Calculated properties

- N1 Zr1 (Fm-3m), in tension along [110], other stresses relaxed: r2SCAN meta-GGA (remark: past the first instability in r2SCAN) min. Zr-N distance at max. stress (neighbors defined at zero strain) 2.15 Å, longest Zr-N distance at maximum stress among pairs that are neighbours in the undeformed lattice 2.70 Å